Computed values

Q: What does PBEsol give for BeZnTeSe (Pmc21)?
A: The energy of formation is -0.5 eV/atom.

Task: estimate the RPA@r2SCAN result for TiV (Pm-3m) (remark: not the ground state; doubtful: it includes the strain energy of another functional's geometry).
Answer: energy of formation 0.1 eV/atom

Task: estimate the AM05 result for hexagonal BaRbP (#194).
Answer: energy of formation -0.7 eV/atom

Task: estimate the r²SCAN result for monoclinic ZrHf<sub>3</sub>Na<sub>2</sub>N<sub>6</sub> (#8).
Answer: energy of formation -1.6 eV/atom

Q: What does optB86b-vdW give for Ba4N2HCl (R-3m) (remark: doubtful: it includes the strain energy of another functional's geometry)?
A: The energy of formation is -1.1 eV/atom.

Task: estimate the r²SCAN result for cubic RhIrMnHf (#216).
Answer: energy of formation -0.8 eV/atom

Task: estimate the PET-OMat-S (machine-learned potential) result for kesterite-type ZnCu<sub>2</sub>GeTe<sub>4</sub>.
Answer: energy of formation -0.2 eV/atom

Task: estimate the MS1 result for hexagonal Zr<sub>2</sub>CSb (#194).
Answer: energy of formation -0.9 eV/atom